Computed values

Crystal  Symmetry  Case  Functional  Remark  Result
Ti(C2H5)F3* + H* → TiF3* + C2H6* on Al-terminated Al3Ti(110)  -  -  harmonic transition-state theory on optB88-vdW//rev-vdW-DF2  the same calculation in rev-vdW-DF2 missed its lab check on barriers  log10 of the forward reaction rate per site in s⁻¹ at unit coverages and 200 °C 5.5; log10 of the forward reaction rate per site in s⁻¹ at unit coverages and 300 °C 6.9; log10 of the forward reaction rate per site in s⁻¹ at unit coverages and 400 °C 7.9; log10(k_rev/s⁻¹) at 300 °C, per site at unit coverages 5.6
the gas-phase ion-pair formation e⁻ + TaF4(NCO) → TaF3(NCO)⁺ + F⁻ + e⁻  -  -  ωB97M-V//ωB97X-D3(BJ)  not checked against measurements  0 K thermochemical threshold energy 9.77 eV
amorphous HfO2 with 6.7×10¹⁴ OH/cm²  -  methoxo(methyl)bis(methylcyclopentadienyl)hafnium adsorbed on a full inhibitor layer of (dimethylamino)trimethylsilane (bound by SiMe3(NMe2) + H* → SiC3H9* + C2H7N; 2.5 per nm²), 1.19 nm² surface unit cell, gas-phase pressure of 10 Pa  transition-state theory on r2SCAN+rVV10  not checked against measurements; one patch of a glass that a learned potential made; with estimated vibrations  log10 of the equilibrium fractional coverage of the molecular (non-dissociated) precursor state at 250 °C, ignoring its reactions -7.8
As_2O≡Ga• defect near the interface of Al2O3 on cation-ended In0.5Ga0.5As(001)  -  0.5 Å into the In0.5Ga0.5As from interface 2, the lower cation-terminated (001) face of In0.5Ga0.5As against Al2O3, total charge +1, reaction: Ga-H + H in a bond of the channel → bare Ga + H2  HISS + transition-state theory with a kT/h prefactor  one path at one site in one model; the bonds that change differ from those named; not checked against measurements  base-10 logarithm of the zero-point-corrected forward rate in s⁻¹ at 125 °C 1.1; base-10 logarithm of the zero-point-corrected forward rate in s⁻¹ at 400 °C 6.1; base-10 logarithm of the reverse rate constant (s⁻¹) including zero-point energy at 125 °C 0.9; base-10 logarithm of the reverse rate constant (s⁻¹) including zero-point energy at 400 °C 6.0
IGZO (InGaZnO4)  P2/m  Ga vacancy defect neighboring an O vacancy defect (Vac_{Ga}–Vac_{O}), Ga and Zn ordered in rows, charge 0, spin 1/2, on the O site with 2 Ga and 2 Zn at a mean 1.99 Å, about C1 symmetry, nucleus: O with 3 In at 2.10 to 2.11 Å, 3.1 Å from the atom with the most spin  hybrid DFT (HSE06)  -  p-orbital spin population in the atom's PAW sphere 0.023 electrons
clean CoSi2(111) with the surface stacking sequence Si/Co/Si  -  surface Si atom (bonded to 3 Co and 3 Si, and to S of the adsorbate; level with the adsorbate-free surface's top heavy atom) beside reacted SF4 (split into FS (on Co and Si) and 3 × F (on Si)), θ = 0.91 nm⁻²  r2SCAN on r2SCAN+rVV10 geometries  other products may be lower  ground-state Bader charge of Si 0.92 e; Bader charge on core-ionised Si, counting the hole's positive charge -0.10 e
CH3C(CH3)NH(ads) on W(110)  -  -  detailed balance with unit sticking on optB88-vdW//rev-vdW-DF2  the same calculation in rev-vdW-DF2 missed its lab check on binding energies  log10 k_des (s⁻¹) at 200 °C -5.1; log10 k_des (s⁻¹) at 300 °C -1.0; log10 k_des (s⁻¹) at 400 °C 1.8
Hf2Ga  I4/mcm  at the r2SCAN equilibrium geometry  DFT (r2SCAN)  -  average carrier speed at the Fermi level 4.24 ×10⁵ m/s